Crystal & Case & Theory & Remark & Result \\
\hline
wurtzite CoO(0001) with 5.7 bridging OH per nm² (a model of native cobalt oxide) & reaction HfCl4 → HfCl3* + Cl* at a full inhibitor layer of butylphosphonic acid (bound by BuPO3H2 → PC4H10O3* + H*; 2.8 per nm²), less one molecule per cell,, supercell area 1.40 nm², p_gas = 10 Pa & transition-state theory on optB88-vdW//r²SCAN+rVV10 & not checked against measurements; from a constrained structure, not a true saddle; no saddle was found; this method nearly closes the oxide's gap; with estimated vibrations & log10 of the site-normalized forward reaction rate in s⁻¹ at 250 °C, treating the reaction as irreversible 4.1 \\
amorphous SiO2 with 4.1 OH per nm², carrying the product of O-H* + Ru(EtCp)(NC4H4) → O-Ru(EtCp)* + pyrrole & reaction Ru(EtCp)* + H2 → RuH(EtCp)* + H* (with that H on an atom that held the fragment), 1.45 nm² cell, gas at 10 Pa & transition-state theory on HSE06-D3(BJ)//r²SCAN+rVV10 & not checked against measurements; no saddle was found; one patch of a glass that a learned potential made; the precursor's own reaction is doubtful; the slab has a lower form & log10 of the site-normalized forward reaction rate in s⁻¹ at 250 °C, treating the reaction as irreversible -2.2 \\
bare Cu(111) surface & reaction Mo(PhEt)2 → MoC8H10* + C8H10* (Mo(PhEt)2 = bis(ethylbenzene)molybdenum), supercell area 1.48 nm², p_gas = 10 Pa & transition-state theory on r²SCAN+rVV10 & this method missed its lab check on sticking probabilities; a structure isn't fully relaxed; crowded by its periodic images; the adsorbed molecule is an ion; the path was followed in a higher electronic state; the saddle may be that of another motion; with estimated vibrations & log10 of the site-normalized forward reaction rate in s⁻¹ at 250 °C, treating the reaction as irreversible -0.6 \\
disordered RuO2 on Ru(0001) with an OH density of 3.8 nm⁻² (ruthenium native-oxide model) & reaction Hf(MeCp)2Me2 → Hf(MeCp)2Me* + Me* (Hf(MeCp)2Me2 = dimethylbis(methylcyclopentadienyl)hafnium), supercell area 1.57 nm², p_gas = 10 Pa & transition-state theory on r²SCAN+rVV10 & this method missed its lab check on sticking probabilities; no saddle was found; one patch of a glass that a learned potential made & log10 of the site-normalized forward reaction rate in s⁻¹ at 250 °C, treating the reaction as irreversible 4.1 \\
amorphous HfO2 surface with 6.7 F atoms per nm² & reaction HfCp(NMe2)3 → Hf(C5H5)(NMe2)2* + NMe2* (HfCp(NMe2)3 = (cyclopentadienyl)tris(dimethylamido)hafnium), supercell area 1.19 nm², p_gas = 10 Pa & transition-state theory on HSE06-D3(BJ)//r²SCAN+rVV10 & r2SCAN+rVV10 missed its lab check on sticking probabilities; a higher saddle may lie on the way; no saddle was found; one patch of a glass that a learned potential made; the slab has a lower form & log10 of the site-normalized forward reaction rate in s⁻¹ at 250 °C, treating the reaction as irreversible 4.1 \\
Si(100)-(2×1), with one H on each dimer atom, carrying the product of Si-H* + MoO2Cl2 → Si-MoO2Cl* + HCl (with one of its O inserted into a bond of the surface) & reaction MoOCl(μ-O)* + H2 → MoHCl(OH)(μ-O)*, supercell area 1.18 nm², p_gas = 10 Pa & transition-state theory on r²SCAN+rVV10 & not checked against measurements; a barrierless path may exist; a spin crossing wasn't calculated; a structure isn't fully relaxed; its electronic state is in doubt; the path was followed in a higher electronic state; the precursor's own reaction is doubtful & log10 of the site-normalized forward reaction rate in s⁻¹ at 250 °C, treating the reaction as irreversible -6.3 \\
clean (100)-oriented TiN surface & reaction [C4H4N]* + MoO2Cl2 → Cl* + [C4H4N]MoO2Cl* at a full inhibitor layer of pyrrole (bound by pyrrole → C4H4N* + ½ H2; 3.9 per nm²), less one molecule per cell,, supercell area 1.78 nm², p_gas = 10 Pa & transition-state theory on r²SCAN+rVV10 & not checked against measurements; from a constrained structure, not a true saddle; no saddle was found; with estimated vibrations & log10 of the site-normalized forward reaction rate in s⁻¹ at 400 °C, treating the reaction as irreversible 4.2 \\
bare Mo(110) surface & reaction [C7H5O2]* + MoCl5 → Cl* + [C7H5O2]MoCl4* at a full inhibitor layer of benzoic acid (bound by PhCOOH → C7H5O2* + ½ H2; 2.0 per nm²), supercell area 1.54 nm², p_gas = 10 Pa & transition-state theory on r²SCAN+rVV10 & not checked against measurements; a higher saddle may lie on the way; no saddle was found; the products lie above the transition state; with estimated vibrations & log10 of the site-normalized forward reaction rate in s⁻¹ at 400 °C, treating the reaction as irreversible 4.1 \\